Simulation summary

Formula & Symmetry & Case & Functional & Volume [Å³ per atom] \\
\hline
InAlAsP & P3m1 & - & PET-MAD-S 1.6 (machine-learned potential) & 24.3 \\
NiAs-type BaO & P63/mmc & -2.4% uniaxial strain along [1-100] & DFT (PBEsol) & 19.7 \\